First-principles data

Calculations on Sr/Zr co-doped CaTiO₃ perovskite (6 Sr replacing Ca and 6 Zr replacing Ti per 8 f.u.) (P1, one SQS, σ_ij = 0, pseudocubic frame with a ≤ b ≤ c) with DFT-PBEsol (remark: not checked against measurements; the perovskite cell's tilts and polarity may come from its cation order) yield a maximum angular distortion of the unit cell from 90° of 0.2 deg.